{"formula": "the reaction WBr5(g) + 15/17 (CH3)3CNH2(g) → W(s) + 20/17 CH3CCH(g) + 0.4412 N2(g) + 5 HBr(g)", "xc": "ωB97M(2) with measured sublimation enthalpies", "remark": "the same calculation in ωB97M-V missed its lab check", "298 K reaction enthalpy [eV]": 4.18}
{"formula": "reaction 5 Ti(CH3)Cl3(g) + 27/2 Si2Cl6(g) + 5/2 H2(g) → Ti5Si3(s) + 24 SiCl4(g) + 5 CH4(g)", "xc": "ωB97M-V with measured sublimation enthalpies and rev-vdW-DF2's formation energy of the solid", "remark": "this method missed its lab check", "298 K reaction enthalpy [eV]": -10.01}
{"formula": "reaction Cu(hfac)(cod)(g) + 18/5 H2O(g) → Cu(s) + cod(g) + 14/5 CO2(g) + 11/10 C2H2(g) + 6 HF(g)", "case": "cod: 1,5-cyclooctadiene, hfac: hexafluoroacetylacetonate", "xc": "ωB97M-V with measured sublimation enthalpies", "remark": "this method missed its lab check", "298 K reaction enthalpy [eV]": 0.46}
{"formula": "reaction Sc(acac)3(g) + 11/2 Si2Cl6(g) + 1/2 H2(g) → ScSi(s) + 10 SiCl2(g) + 9/2 C2H2(g) + 6 CO(g) + 13 HCl(g)", "case": "acac: acetylacetonate", "xc": "ωB97M-V with measured sublimation enthalpies and rev-vdW-DF2's formation energy of the solid", "remark": "this method missed its lab check", "298 K reaction enthalpy [eV]": 45.28}
{"formula": "the reaction Rh(C2H4)2(acac)(g) + 16 H2O(g) → Rh(s) + 9 CO2(g) + 47/2 H2(g)", "case": "acac: acetylacetonate", "xc": "CCSD(T) with measured sublimation enthalpies", "298 K reaction enthalpy [eV]": 6.54}
{"formula": "reaction Mo(C6H6)2(g) + 2 SiH2I2(g) → MoSi2(s) + 6 C2H2(g) + 2 H2(g) + 4 I(g)", "xc": "ωB97M-V with measured sublimation enthalpies and rev-vdW-DF2's formation energy of the solid", "remark": "this method missed its lab check", "298 K reaction enthalpy [eV]": 15.87}
{"formula": "reaction Ru(C2H5)Cp(CO)2(g) + 5/2 HCHO(g) → Ru(s) + 7/2 C2H2(g) + 9/2 CO(g) + 4 H2(g)", "xc": "ωB97M-V with measured sublimation enthalpies", "remark": "this method missed its lab check", "298 K reaction enthalpy [eV]": 8.20}
{"formula": "reaction Ti(C6H6)2(g) + 4 SiH3Cl(g) → TiSi2(s) + C6H6(g) + 2 SiCl2(g) + 3 C2H2(g) + 6 H2(g)", "xc": "ωB97M-V with measured sublimation enthalpies and rev-vdW-DF2's formation energy of the solid", "remark": "this method missed its lab check", "298 K reaction enthalpy [eV]": 6.46}
{"formula": "reaction Pt(MeCp)(CH3)3(g) + (CH3)3CNH2(g) → Pt(s) + CH3C(CH2)NH2(g) + 5 C2H4(g)", "xc": "CCSD(T) with measured sublimation enthalpies", "298 K reaction enthalpy [eV]": 2.16}
{"formula": "the reaction Ni(CO)4(g) + 4 H2O2(g) → Ni(s) + 4 CO2(g) + 4 H2O(g)", "xc": "CCSD(T) with measured sublimation enthalpies", "298 K reaction enthalpy [eV]": -14.14}